Simulation summary

| Crystal | Case | Functional | Remark | Si-Br distance at the transition state (a bond that the reaction forms) [Å] | O-H distance at the transition state (a bond that the reaction forms) [Å] | Br-H distance at the transition state (a bond that the reaction breaks) [Å] | Si-O distance at the transition state (a bond that the reaction breaks) [Å] |
|---|---|---|---|---|---|---|---|
| amorphous SiO$_{2}$ with a surface OH density of 4.1 nm⁻² | etch step (*O)SiF3 + HBr(g) → *OH + SiBrF3(g) (HBr breaking the last Si-O back bond; once the site has reacted with 2 HF), reacting Si initially has nearest neighbors F at 1.56, 1.57 and 1.57 Å and O at 1.60 Å and loses its bond to the one at 1.60 Å, 1.45 nm² cell | r2SCAN+rVV10 | one patch of a glass that a learned potential made; one site of one small amorphous model; the surface is metastable, as it has a lower form | 2.76 | 1.05 | 1.93 | 1.72 |